{"formula": "(10-10)-oriented trigonal PbSn2SSe2 surface", "sg": "P-3m1", "case": "7.3 Å thick layer", "xc": "HSE06 hybrid DFT", "conduction band minimum below the vacuum level [eV]": 4.3}
{"formula": "(11-20)-oriented trigonal In2AlSb3 surface", "sg": "P3m1", "case": "9.1 Å thick layer", "xc": "DFT (PBEsol)", "conduction band minimum below the vacuum level [eV]": 4.0}
{"formula": "(11-20)-oriented trigonal GeSiCSn surface", "sg": "P3m1", "case": "3.7 Å thick layer", "xc": "DFT (PBEsol)", "conduction band minimum below the vacuum level [eV]": 4.1}
{"formula": "(100)-oriented tetragonal Cd2ZnSSe2 surface", "sg": "I-4m2", "case": "10.5 Å thick layer", "xc": "r2SCAN+D3(BJ)", "conduction band minimum below the vacuum level [eV]": 4.1}
{"formula": "(11-20)-oriented trigonal CdHg2Te3 surface", "sg": "P3m1", "case": "6.9 Å thick layer", "xc": "r2SCAN meta-GGA", "conduction band minimum below the vacuum level [eV]": 4.0}
{"formula": "(11-20)-oriented trigonal Cd3SSeTe surface", "sg": "P3m1", "case": "6.6 Å thick layer", "xc": "PBE+D3(BJ)", "conduction band minimum below the vacuum level [eV]": 4.0}
{"formula": "β-GaS", "sg": "P63/mmc", "case": "ultrathin sheet, 2-layer", "xc": "r2SCAN+D3(BJ)", "conduction band minimum below the vacuum level [eV]": 3.8}
{"formula": "(0001)-oriented alpha-Ga2O3 surface", "case": "9.0 Å thick layer", "measured": "Ga2O3 (C2/m): electron affinity = 4 eV (approximate)", "xc": "RPBE+D3", "conduction band minimum below the vacuum level [eV]": 4.0}
{"formula": "In3AlAs4", "sg": "Cm", "case": "(010) surface, 6.3 Å film", "xc": "revTPSS", "conduction band minimum below the vacuum level [eV]": 4.7}
{"formula": "Ga6Se3Te2S", "case": "ultrathin sheet", "xc": "DFT (PBEsol)", "remark": "doubtful", "conduction band minimum below the vacuum level [eV]": 3.9}
{"formula": "(11-20)-oriented trigonal ordered In0.5Al0.5N surface", "sg": "P3m1", "case": "5.0 Å thick layer", "xc": "HSE06 hybrid DFT", "conduction band minimum below the vacuum level [eV]": 4.1}
{"formula": "(110)-oriented monoclinic ordered PbS0.4Se0.6 surface", "sg": "C2/m", "case": "12.3 Å thick layer", "xc": "DFT (PBE)", "conduction band minimum below the vacuum level [eV]": 3.8}
{"formula": "(110)-oriented rutile HfO2 surface", "sg": "P42/mnm", "case": "6.8 Å thick layer", "measured": "HfO2 (phase not stated): electron affinity = 2.7 eV", "xc": "DFT-LDA", "conduction band minimum below the vacuum level [eV]": 3.9}
{"formula": "(001)-oriented SC16 AlAs surface", "case": "7.0 Å thick layer", "measured": "AlAs (F-43m): electron affinity = 3.5 eV (approximate value)", "xc": "DFT-LDA", "conduction band minimum below the vacuum level [eV]": 4.1}
{"formula": "monoclinic In2Ga2Se3Te", "sg": "Pm", "case": "ultrathin sheet, 1-layer", "xc": "PBEsol+D3(BJ)", "remark": "doubtful", "conduction band minimum below the vacuum level [eV]": 4.0}
{"formula": "(11-20)-oriented rhombohedral NaInSe2 surface", "sg": "R-3m", "case": "4.0 Å thick layer", "xc": "DFT (PBEsol)", "conduction band minimum below the vacuum level [eV]": 3.4}
{"formula": "(11-20)-oriented 2H-Ge surface", "case": "H-passivated thin film, t = 12.2 Å", "xc": "DFT (PBE)", "conduction band minimum below the vacuum level [eV]": 3.5}
{"formula": "Sc2SeTe2", "case": "ultrathin sheet", "xc": "r2SCAN+rVV10", "conduction band minimum below the vacuum level [eV]": 4.7}
{"formula": "(001)-oriented beta-TaNO surface", "case": "10.3 Å thick layer", "xc": "HSE06@PBE", "conduction band minimum below the vacuum level [eV]": 4.5}
{"formula": "Pb2TiSnO6", "sg": "Amm2", "case": "(010) surface, 12.0 Å film", "xc": "DFT (PBE)", "conduction band minimum below the vacuum level [eV]": 3.2}
{"formula": "(001)-oriented rocksalt LiCl surface", "sg": "Fm-3m", "case": "10.3 Å thick layer", "xc": "HSE06 hybrid DFT", "conduction band minimum below the vacuum level [eV]": 1.0}
{"formula": "SrCeO3", "sg": "P3m1", "case": "(11-20) surface, 3.9 Å film", "xc": "HSE06 hybrid DFT", "conduction band minimum below the vacuum level [eV]": 1.7}
{"formula": "(11-20)-oriented trigonal Mg3P2 surface", "sg": "P-3m1", "case": "6.2 Å thick layer", "xc": "vdW-DF-cx", "conduction band minimum below the vacuum level [eV]": 3.8}
{"formula": "12R-PbI2", "case": "ultrathin sheet, 2-layer", "xc": "LAK", "conduction band minimum below the vacuum level [eV]": 3.5}
{"formula": "orthorhombic Ge2NCl", "sg": "Pmn21", "case": "ultrathin sheet, 2-layer", "xc": "DFT (PBE)", "conduction band minimum below the vacuum level [eV]": 4.4}
{"formula": "Ga2NAs", "case": "(11-20) film, about 7 Å thick (on the ordered crystal's own axes), with P for the outermost As", "xc": "WC", "conduction band minimum below the vacuum level [eV]": 4.4}
{"formula": "(001)-oriented tetragonal LiGaO2 surface", "sg": "P41212", "case": "8.0 Å thick layer", "xc": "DFT-LDA", "conduction band minimum below the vacuum level [eV]": 4.0}
{"formula": "(110)-oriented thortveitite-type Mg2As2O7 surface", "sg": "C2/m", "case": "15.5 Å thick layer", "xc": "DFT (PBEsol)", "conduction band minimum below the vacuum level [eV]": 4.4}
{"formula": "monoclinic WSeS", "sg": "C2/m", "case": "ultrathin sheet, 2-layer", "xc": "PBE+D3(BJ)", "conduction band minimum below the vacuum level [eV]": 3.8}
{"formula": "(001)-oriented MgO surface", "case": "10.5 Å thick layer", "measured": "MgO (rocksalt, Fm-3m): electron affinity = 0.85 eV (300 K)", "xc": "SCAN", "conduction band minimum below the vacuum level [eV]": 1.3}
{"formula": "(001)-oriented orthorhombic ZnBi surface", "sg": "Pbca", "case": "8.3 Å thick layer", "xc": "DFT (PBE)", "conduction band minimum below the vacuum level [eV]": 3.8}
{"formula": "InP", "case": "(110) film, about 8 Å thick, with N for the outermost P", "xc": "HSE06 hybrid DFT", "remark": "doubtful: the step to a band edge, which was taken from another method's bands, may not hold here", "conduction band minimum below the vacuum level [eV]": 4.8}